- Ga(SO4)F (C2/c): r2SCAN Vzz at the Ga nucleus 2.09 ×10²¹ V/m², EFG asymmetry (Ga) 0.34, absolute value of the nuclear quadrupole coupling constant of gallium 8.65 MHz, highest NQR transition frequency for Ga 4.41 MHz, Vzz at the S nucleus -1.16 ×10²¹ V/m², EFG asymmetry (S) 0.80
- VRhIrPt (Pmmm): r2SCAN Vzz at the V nucleus 0.85 ×10²¹ V/m², EFG asymmetry (V) 0.84, absolute value of the nuclear quadrupole coupling constant of vanadium 1.06 MHz, highest NQR transition frequency for V 0.210 MHz, Vzz at the Rh nucleus 1.65 ×10²¹ V/m², EFG asymmetry (Rh) 0.70